Crystal  Case  Method  Remark  Shortest nonbonded F···Ge distance between adsorbate F and surface Ge [Å]  Largest Δd(F-N) on adsorption [Å]
NF3 adsorbed on Si0.5Ge0.5(100)-(2×1), with one H on each dimer atom  coverage 0.82 per nm², intact  r2SCAN+rVV10  one random arrangement of the alloy; at best metastable, as a reacted form is lower in r2SCAN+rVV10  3.38  0.011